Density, by material and method

orthorhombic Ta3N5: calculated: r2SCAN 9.95 g/cm³; HSE06+D3 10.19 g/cm³; HSE06 10 g/cm³; PBE 9.769 g/cm³; PBEsol 10.03 g/cm³ | experiment: 9.85 g/cm³
BiTeI (P3m1): calculated: PBE 5.98 g/cm³; r2SCAN 6.32 g/cm³; vdW-DF3-opt2 6.78 g/cm³; r2SCAN+D3(BJ) 6.647 g/cm³; rev-vdW-DF2 6.7 g/cm³ | experiment: 6.91 g/cm³ (experimental density)
orthorhombic Co2C (Pnnm): calculated: PBE 7.66 g/cm³ | experiment: 7.76 g/cm³
wulfenite (PbMoO4): calculated: HSE06 6.7 g/cm³; r2SCAN+rVV10 6.92 g/cm³; r2SCAN 6.79 g/cm³; PBEsol 6.917 g/cm³; PBE 6.525 g/cm³ | experiment: 6.9 g/cm³ (scheelite type, single crystal); 6.8 g/cm³ (wulfenite, specific gravity); 6.95 g/cm³ (X-ray density); 7 g/cm³ (wulfenite)